First-principles data

We ran r²SCAN+rVV10 on Sr2ZnTaO6 in I4/m and found that its magnetic moment per atom is 0.10 μ_B/atom.